optB88-vdW predicts that cubic titanium(IV) bromide has a unit-cell parameter a of 11.117 angstrom. When it is measured, a = 11.25 Å (cubic, SnI4 type).